DFT results

amorphous SiO2 with 4.1 OH per nm², band of the twist of CH2 bonded to two C (mixed with the twist of CH2 bonded to C and Si; one mode per cell) at the reacting site before the step O-H* + O-Si(nPr)Cl2* → (O)2Si(nPr)Cl* + HCl (earlier: Si(nPr)Cl3 binds at O-H and loses Cl as HCl), 1.5 nm² cell by PBEsol (remark: not checked against measurements; one small patch, and a learned potential made the glass; rough, from few k-points) => per-cell infrared absorption intensity summed over x and y in the surface plane 0.6 km/mol